First-principles data

## K2CdSiO4 (space group I-4)
PBEsol results
shear modulus (Hill average): 17.83 GPa
Young's modulus (Hill average): 48.29 GPa
elastic constant C11: 122.6 GPa
elastic constant C12: 32.77 GPa
elastic constant C13: 53.03 GPa

## P2SSe2 (space group C2/m)
SOGGA11-X results
calculated smallest direct gap: 2.457 eV